First-principles data

amorphous-phase InGaZnO4, Zn atom (bonded to 4 O; 3.03 Å from the defect) at an O vacancy holding two H (charge +2; as one H on metal and a hydroxyl; the missing O was bonded to 3 In and 1 Zn; nearest metals In at 2.0 Å, In at 2.3 Å, In at 2.4 Å, Zn at 2.4 Å and Zn at 3.0 Å) by LAK on r²SCAN geometries (remark: such values missed their lab check; a learned potential made the glass) -> quadrupole coupling C_Q of ⁶⁷Zn -15.4 MHz